Calculated properties

Crystal	System	Method	Remark	Result
heavily doped AlSb (F-43m) with 3.12% substitution of Sb by Ge ([Ge] = 5.4×10²⁰ cm⁻³)	neutral dopant repeated periodically, cell clamped at the dopant-free r2SCAN+rVV10 lattice, SO coupling ignored	TASK on r²SCAN geometries	not checked against measurements	Fermi level below the valence band edge 0.176 eV; Fermi level below the conduction band edge 2.221 eV
GaSb (F-43m) with Ge on 3.12% of the Sb sites (5.5×10²⁰ cm⁻³)	periodic array of neutral dopants, at the undoped r2SCAN+rVV10 lattice, no spin-orbit coupling	r²SCAN	not checked against measurements	Fermi level below the valence band edge (undoped host with as many holes in jellium) 0.253 eV